With B2GP-PLYP-D3(BJ)//ωB97X-D3(BJ), we obtain for the gas-phase dissociative ionization e⁻ + n-C3F7OCH3 → C2F5 + CH3OCF2⁺ + 2 e⁻ (parent molecule: heptafluoropropyl methyl ether) (remark: this method's mean absolute error is over its lab check's limit) an E_th (thermochemical, 0 K) of 10.99 eV.
Calculations on a single adsorbed Cu atom on Cu(100) surface-alloyed with Pb to 25% of the top layer with transition-state theory on RPBE with r2SCAN+rVV10's prefactor (remark: not checked against measurements; the adatom is metastable, as it's lower once it enters or rearranges the surface; the added element's arrangement is assumed) yield a single-path hopping rate in the most favorable direction at 25 °C of 3.6e+06 s⁻¹, a single-path hopping rate in the most favorable direction at 100 °C of 5.8e+07 s⁻¹, a single-path hopping rate in the most favorable direction at 250 °C of 1.4e+09 s⁻¹ and a single-path hopping rate in the most favorable direction at 400 °C of 8e+09 s⁻¹.
Calculations on Zr replacing Al (ZrAl) in zinc blende AlAs [F-43m] (at the chemical-potential limit giving the lowest formation energy, Δμ(Zr) = -2.46 eV, Δμ(Al) = -1.04 eV (elemental references)) with r2SCAN with HSE06 band edges + a polaron self-interaction correction (remark: not checked against measurements) yield a formation energy at the VBM for charge state 0 of 2.47 eV.
With DD-RSH-CAM, we obtain for a B interstitial defect (B_{i}) in Te-I (remark: an unsure finite-size correction; a lower state may be missing; a charge may not be stable; this method missed its lab check on levels) a 0–0 transition energy for electron capture starting from charge state +1 of 0.25 eV, a relaxation energy E_rel (electron capture, initial charge +1) of 0.09 eV, a mean energy of the phonons coupled to electron capture by a center of charge +1 of 24 meV and a classical activation energy for non-radiative electron capture by a centre of charge +1 of 0.07 eV.